Simulation summary

Task: estimate the r²SCAN on HSE06 geometries result for Si on Al's site next to Zr on Al's site in alpha-Al2O3 [R-3c] (charge +1, spin 1/2, about C1 symmetry) (remark: this charge is never the stable one).
Answer: net unpaired spin on all aluminum atoms combined 0.04 electrons, net unpaired spin on all oxygen atoms combined 0.26 electrons, net unpaired spin on all silicon atoms combined 0.01 electrons and net unpaired spin on all zirconium atoms combined 0.68 electrons

Q: What does DD-PBE0 on HSE06 geometries give for the O_N–Zn_Al center in AlN (q = +1, S = 1/2, approximate Cs symmetry)?
A: The net unpaired spin on all aluminum atoms combined is 0.00 electrons, the net unpaired spin on all nitrogen atoms combined is 0.95 electrons, the net unpaired spin on all oxygen atoms combined is 0.00 electrons and the net unpaired spin on all zinc atoms combined is 0.05 electrons.